Q: What does HSE06 hybrid DFT give for La6P4TeSe (space group C2/m)?
A: The calculated band-gap energy is 0.00 eV.

Task: estimate the SCAN result for Sn$_4$SSe$_2$Te (space group No. 10) (remark: doubtful: it includes the strain energy of another functional's geometry).
Answer: formation enthalpy -0.31 eV per atom

Q: What does optB86b-vdW give for ZnPb$_3$S$_3$Se (space group No. 160)?
A: The calculated E$_g$ (direct) is 0.414 eV.

Q: What does r2SCAN meta-GGA give for intermetallic Nb$_2$Ti$_3$Ir (space group No. 166) (constrained to the Zr$_2$Ti$_3$Ir lattice) (remark: without LO-TO splitting)?
A: The maximum zone-center phonon frequency (no LO-TO splitting) is 367 cm^-1.